Computed values

optB88-vdW run on ReMoS4 (P-6m2, #187), at 4 gigapascals finished: density of states within about 0.2 eV of the Fermi level = 0.487 states/eV per atom
MACE-MPA-0 (machine-learned potential) run on Ni2Pt (I4/mmm, #139) finished: lowest optical phonon at the zone centre (negative if imaginary) = 125.0 cm⁻¹